DFT results

B3LYP-D4/C-PCM with 12 explicit outer waters predicts that the aqueous [Cr(C2H4NO2)2(H2O)2]⁺ ion (octahedral, quartet, ligand bound by 2 amine N and 2 carboxyl O; ligand, in any protonation state: glycinate) has a mean bond length from Cr to the ligand's carboxyl O of 1.965 Å, a mean bond length from Cr to the ligand's amine N of 2.082 Å, a mean bond length from Cr to water of 1.998 Å, a number of hydrogen bonds donated to the outer waters of 7 and a number of hydrogen bonds accepted from the outer waters of 4.